We ran PBEsol+DMFT on ZrFeSb(11-20) surface [P63mc] (6.5 Å thick film) and found that its maximum long-time d-shell magnetic moment in the paramagnetic phase is 2.025 Bohr magnetons and its largest instantaneous d-shell magnetic moment is 2.406 Bohr magnetons.
When TaNb2Co9(0001) surface [R-3m] (12.3 Å thick film) is calculated with PBEsol+DMFT, the maximum long-time d-shell magnetic moment in the paramagnetic phase is 0.485 Bohr magnetons, the largest instantaneous d-shell magnetic moment is 1.764 Bohr magnetons and the quasiparticle mass enhancement is 1.659.
We ran PBEsol+DMFT on a Sn atom occupying a Sb lattice site in LiMnSb [P4/nmm] (1 of 8 replaced) and found that its maximum long-time d-shell magnetic moment in the paramagnetic phase is 4.721 Bohr magnetons and its largest instantaneous d-shell magnetic moment is 4.752 Bohr magnetons.
We ran PBEsol+DMFT on V2TaMoS8 [P-6m2] and found that its maximum long-time d-shell magnetic moment in the paramagnetic phase is 0.583 Bohr magnetons and its largest instantaneous d-shell magnetic moment is 1.848 Bohr magnetons.
When a neutral Co-site vacancy (site 1 of 4) in NbMoCo8Al2 [P3m1] (36 atoms per supercell) is calculated with PBEsol+DMFT, the maximum long-time d-shell magnetic moment in the paramagnetic phase is 0.755 Bohr magnetons and the largest instantaneous d-shell magnetic moment is 1.829 Bohr magnetons.
We ran PBEsol+DMFT on a W atom occupying a Cr lattice site in CrPt2Ni [P4/mmm] (25% W substitution) and found that its maximum long-time d-shell magnetic moment in the paramagnetic phase is 3.721 Bohr magnetons and its largest instantaneous d-shell magnetic moment is 3.916 Bohr magnetons.
We ran PBEsol+DMFT on α-Sr2VO4 [I4/mmm] and found that its maximum long-time d-shell magnetic moment in the paramagnetic phase is 0.700 Bohr magnetons and its largest instantaneous d-shell magnetic moment is 1.579 Bohr magnetons.
We ran PBEsol+DMFT on CaIrFeGe2 [I-4m2] and found that its maximum long-time d-shell magnetic moment in the paramagnetic phase is 1.375 Bohr magnetons and its largest instantaneous d-shell magnetic moment is 2.111 Bohr magnetons.